First-principles data

Si: silicon with 1 Ge and 1 P added, and 3 Si removed, in charge state −2, structure a27302; PBEsol; E_rel (start = 0) -0.28 eV